[HSE06 on r2SCAN geometries] amorphous InGaZnO4 of low density (4.75 g/cm³), O atom (bonded to 2 Ga and 1 Zn; 3.09 Å from the defect) at interstitial H (charge -1; as H on metal; nearest metals In at 1.8 Å, Ga at 2.7 Å, Zn at 2.8 Å, Ga at 3.1 Å and In at 3.3 Å) (remark: such values missed their lab check; a learned potential made the glass; usually not the lowest form at this charge): ¹⁷O QCC (C_Q) = 4.34 MHz
[DFT-r2SCAN] a-InGaZnO (In:Ga:Zn = 5:1:3), O atom (neighbours Ga at 1.86 Å (which has 4 O), Zn at 1.93 Å (4 O), In at 2.03 Å (6 O); 3.53 Å from the defect) at interstitial H (charge -1; as H on metal; nearest metals Zn at 1.7 Å, Ga at 1.7 Å, Zn at 2.8 Å, Zn at 2.9 Å and Ga at 3.1 Å) (remark: such values missed their lab check; a learned potential made the glass; usually not the lowest form at this charge; includes a lasting rearrangement of the glass): ¹⁷O QCC (C_Q) = 5.18 MHz, quadrupolar asymmetry parameter ηQ = 0.39
[HSE06 on r2SCAN geometries] amorphous In-Ga-Zn oxide (In:Ga:Zn = 1:1:2), O atom (bonded to 1 In and 2 Zn; 3.21 Å from the defect) at an O vacancy holding one H (charge +1; as H on metal; the missing O was bonded to 1 In, 1 Ga and 2 Zn; nearest metals Zn at 2.0 Å, Zn at 2.0 Å, In at 2.2 Å, Ga at 2.5 Å and Zn at 3.4 Å) (remark: such values missed their lab check; a learned potential made the glass): ¹⁷O QCC (C_Q) = 4.00 MHz
[LAK on r2SCAN geometries] a-InGaZnO (In:Ga:Zn = 1:3:2), O atom (bonded to 1 In, 1 Ga and 2 Zn; 3.40 Å from the defect) at an O vacancy (charge +2; the missing O was bonded to 1 In and 2 Ga; nearest metals Ga at 2.3 Å, In at 2.3 Å, Ga at 2.8 Å, Ga at 3.2 Å and Ga at 3.2 Å) (remark: such values missed their lab check; a learned potential made the glass): ¹⁷O QCC (C_Q) = -2.81 MHz
[DFT-r2SCAN] amorphous ternary oxide containing gallium and zinc in a mole ratio of 5 to 1, O atom (bonded to 2 Ga and 1 Zn at 1.81 to 1.94 Å) (the lower in coupling of 2 such), pristine structure from quench run 1 (remark: such values missed their lab check; a learned potential made the glass): ¹⁷O QCC (C_Q) = -4.79 MHz, quadrupolar asymmetry parameter ηQ = 0.83
[LAK on r2SCAN geometries] amorphous In-Ga-Zn oxide (In:Ga:Zn = 4:1:1), O atom (bonded to 3 In and 1 Zn at 2.04 to 2.29 Å), defect-free, quenched sample 2 (remark: such values missed their lab check; a learned potential made the glass): ¹⁷O QCC (C_Q) = 1.36 MHz
[HSE06 on r2SCAN geometries] amorphous Ga-Zn oxide (Ga:Zn = 2:1), O atom (bonded to 2 Ga and 1 Zn at 1.81 to 2.00 Å), defect-free, quenched sample 2 (remark: such values missed their lab check; a learned potential made the glass; the sign means little, as η is near 1): ¹⁷O QCC (C_Q) = -3.45 MHz
[r2SCAN with semicore states] a-InGaZnO (In:Ga:Zn = 2:1:2), O atom (bonded to 1 In and 2 Zn at 1.90 to 2.10 Å), pristine structure from quench run 4 (remark: such values missed their lab check; a learned potential made the glass): ¹⁷O QCC (C_Q) = 4.14 MHz
[LAK on r2SCAN geometries] amorphous In-Ga-Zn oxide (In:Ga:Zn = 2:2:1), O atom (bonded to 2 In and 1 Ga at 1.86 to 2.20 Å), defect-free, quenched sample 7 (remark: such values missed their lab check; a learned potential made the glass): ¹⁷O QCC (C_Q) = 4.66 MHz
[DFT-r2SCAN] a-InGaZnO (In:Ga:Zn = 4:2:3), O atom (neighbours Ga at 1.81 Å (which has 4 O), Ga at 1.85 Å (4 O), Zn at 2.13 Å (4 O), In at 2.35 Å (6 O); 3.1 Å from the defect) at an O vacancy (charge +2; the missing O was bonded to 1 In, 1 Ga and 2 Zn; nearest metals Zn at 2.3 Å, Zn at 2.3 Å, Ga at 2.9 Å, Ga at 3.2 Å and In at 3.7 Å) (remark: such values missed their lab check; a learned potential made the glass; includes a lasting rearrangement of the glass): ¹⁷O QCC (C_Q) = -3.38 MHz, quadrupolar asymmetry parameter ηQ = 0.17
[DFT-r2SCAN] a-InGaZnO (In:Ga:Zn = 5:1:6), O atom (neighbours In at 2.20 Å (which has 5 O), In at 2.21 Å (5 O), In at 2.30 Å (5 O), In at 2.37 Å (5 O); 2.26 Å from the defect) at an O vacancy holding one H (charge +1; as H on metal; the missing O was bonded to 4 In; nearest metals In at 1.9 Å, In at 2.3 Å, In at 2.3 Å, In at 2.4 Å and In at 3.8 Å) (remark: such values missed their lab check; a learned potential made the glass): ¹⁷O QCC (C_Q) = 2.21 MHz, quadrupolar asymmetry parameter ηQ = 0.59
[r2SCAN with semicore states] amorphous ternary oxide containing gallium and zinc in a mole ratio of 1 to 1, O atom (bonded to 1 Ga and 2 Zn at 1.83 to 1.95 Å), pristine structure from quench run 2 (remark: such values missed their lab check; a learned potential made the glass): ¹⁷O QCC (C_Q) = 3.67 MHz
[r2SCAN with semicore states] a-InGaZnO (In:Ga:Zn = 1:3:6), O atom (bonded to 1 In and 3 Zn at 1.90 to 2.18 Å), pristine structure from quench run 3 (remark: such values missed their lab check; a learned potential made the glass): ¹⁷O QCC (C_Q) = 3.04 MHz
[r2SCAN with semicore states] a-InGaZnO (In:Ga:Zn = 3:1:2), O atom (bonded to 1 In, 1 Ga and 2 Zn at 1.91 to 2.12 Å), pristine structure from quench run 3 (remark: such values missed their lab check; a learned potential made the glass): ¹⁷O QCC (C_Q) = 2.66 MHz
[LAK on r2SCAN geometries] a-InGaZnO (In:Ga:Zn = 10:1:1), O atom (bonded to 2 In, 1 Ga and 1 Zn; 3.90 Å from the defect) at interstitial H (charge +1; as a hydroxyl; nearest metals In at 2.5 Å, In at 2.6 Å, In at 2.7 Å, In at 2.9 Å and In at 3.1 Å) (remark: such values missed their lab check; a learned potential made the glass; includes a lasting rearrangement of the glass): ¹⁷O QCC (C_Q) = 2.62 MHz
[LAK on r2SCAN geometries] amorphous ternary oxide containing gallium and zinc in a mole ratio of 1 to 5, O atom (bonded to 1 Ga and 2 Zn; 3.26 Å from the defect) at an O vacancy (charge 0; the missing O was bonded to 4 Zn; nearest metals Zn at 1.4 Å, Zn at 1.9 Å, Zn at 1.9 Å, Ga at 3.3 Å and Zn at 3.5 Å) (remark: such values missed their lab check; a learned potential made the glass): ¹⁷O QCC (C_Q) = 4.90 MHz